First-principles data

Crystal; Space group; Theory; Nearest neighbours (Hf–Po) [Å]
HfPo2; P-3m1; r2SCAN+rVV10; 2.97